Si: the Si(001) surface with 1 Ge and 3 O added, and 1 Si removed, structure 8ddc9d; DFT-r2SCAN; total energy change from the initial state: -5.68 eV